Calculated properties

At the PBEsol level, random vacancies on the Rh sublattice of rhodium monosilicide in P213, cubic (6.2 per 100 lattice sites, or 12% of the Rh sites) shows a typical dNN(Rh–Rh) of 2.84 Å, a typical interatomic distance from rhodium to the closest silicon atom of 2.41 Å and a typical dNN(Si–Si) of 2.81 Å.